Simulation summary

MgHgZn2Te2Se2 in P1 by DFT-r2SCAN -> electron band mass 0.12 m_e
C3H3N7S3 in P-1, at 3 GPa by PBEsol+D3 (remark: doubtful) -> electron band mass 0.99 m_e
BiTiBaNaO6 in F-43m, -1% biaxial strain in the (001) plane by DFT-PBEsol (remark: doubtful) -> electron band mass 0.36 m_e
WLa2O6 in Pmn2_1 by rev-vdW-DF2 -> electron band mass 1.42 m_e
NaSbV4O12 in P-1 by DFT-r2SCAN -> electron band mass 3.52 m_e
chalcopyrite MgGeP2 by DFT-HSE06 -> electron band mass 0.34 m_e
Zn6MgS6Se in R3m by DFT-PBEsol -> electron band mass 0.16 m_e
BaF2 in P6_3/mmc, at 8 GPa by WC -> electron band mass 0.56 m_e
BaB2O3F2 in P31m by r2SCAN+rVV10 -> electron band mass 1.42 m_e
C7H6N4O in P-1 by rVV10 (remark: doubtful) -> electron band mass 5.94 m_e
SrO in P63/mmc, -1% biaxial strain in the (11-20) plane by DFT (LDA) (remark: doubtful) -> electron band mass 0.69 m_e; vs experiment: unstrained SrO (Fm-3m): electron mass 0.77 m_e (polaron, Hall mobility)
Sn3S5Se in R3 by r2SCAN+rVV10 -> electron band mass 0.41 m_e
VNbLi2Se4 in P-6m2 by PBEsol+SOC -> electron band mass 0.99 m_e
HfMg2GeO6 in R3 by SCAN -> electron band mass 0.49 m_e
S in C2/c, +1.5% biaxial strain in the (100) plane, other dimensions held by HSE06+D3 -> electron band mass 1.10 m_e
K2Se5 in C2/m, at 1 GPa by DFT-r2SCAN -> electron band mass 0.39 m_e
C2Cl4N3P in Cmcm by r2SCAN+D3(BJ) (remark: doubtful) -> electron band mass 4.40 m_e
CH6BF4N3 in R3m, at 4 GPa by GLLB-SC -> electron band mass 2.74 m_e
ScLiCs2Cl6 in Fm-3m by optPBE-vdW (remark: doubtful) -> electron band mass 3.02 m_e
Sn2Cd2MgO5 in Cm by DFT-HSE06 -> electron band mass 0.57 m_e
cubic SnSrO3, -1.5% biaxial strain in the (111) plane by DFT-r2SCAN -> electron band mass 0.24 m_e
GaAl6ScN8 in P3m1 by DFT-HSE06 -> electron band mass 1.08 m_e
InCuMgTe3 in Cm by DFT-PBEsol -> electron band mass 0.07 m_e
SnZr2S6 in P-3m1, -3.6% biaxial strain in the (0001) plane by r2SCAN+D3(BJ) -> electron band mass 0.49 m_e